DFT results

With r2SCAN, we obtain for TiHfCN [P4/mmm] a density of states N(E) averaged over approximately EF ± 0.2 eV of 0.275 states/eV per atom and an average electron speed at the Fermi level of 7.153 10⁵ m/s.
With HSE06, we obtain for MgScS2 [R-3m] a density of states N(E) averaged over approximately EF ± 0.2 eV of 0.338 states/eV per atom and an average electron speed at the Fermi level of 5.727 10⁵ m/s.